Calculated properties

CaNiPdAl5 (#44); r2SCAN; hyperbolic window width 0.00 eV; mean interband ε″ (800–2500 nm) 36